Computed values

InKCl4 (space group I-4) / DFT-PBEsol / average electron effective mass 0.64 m0
ZnSrCs2Br6 (space group Fm-3m) / MS0 / average electron effective mass 0.37 m0
GaAl2B2As5 (space group R3m) / DFT-PBEsol (remark: doubtful: the gap is so narrow that the bands may be inverted) / average electron effective mass 0.23 m0
ZnCa2Sr3N3Cl3 (space group Cm) / DFT-PBEsol / average electron effective mass 0.32 m0
AuLuO2 (space group P63/mmc) / DFT-PBEsol / average electron effective mass 0.61 m0
YLaKRbO4 (space group P2/m) / WC / average electron effective mass 0.65 m0
ordered AlTe0.5Se0.5 (space group R3m) / PBEsol+D3 / average electron effective mass 0.38 m0
ordered Ca2Sn0.5Ge0.5P2 (space group Cm) / SCAN / average electron effective mass 0.31 m0